| Formula | Space group | Case | Method | Remark | Seebeck coefficient S at T = 600 K and doping concentration 1e+18 cm⁻³ [μV K⁻¹] | Seebeck coefficient S at T = 600 K and doping concentration 1e+19 cm⁻³ [μV K⁻¹] | Seebeck coefficient S at T = 600 K and doping concentration 1e+20 cm⁻³ [μV K⁻¹] | Seebeck coefficient S at T = 600 K and doping concentration 1e+21 cm⁻³ [μV K⁻¹] |
|---|---|---|---|---|---|---|---|---|
| ordered Mg0.5Zn0.5S | Cm, #8 | holes | r2SCAN with spin–orbit coupling | - | 732 | 534 | 338 | 155 |
| zinc blende silver iodide | - | holes | r2SCAN with spin–orbit coupling | - | 605 | 407 | 217 | 78 |
| MgC2S2O6F6 | R-3 | holes | HSE06 with spin–orbit coupling | The holes are so heavy that they may hop rather than move in bands, which the calculation assumes | 885 | 686 | 488 | 287 |
| strontium pyrovanadate | C2/m, #12 | electron transport | r2SCAN with spin–orbit coupling | - | -816 | -617 | -419 | -222 |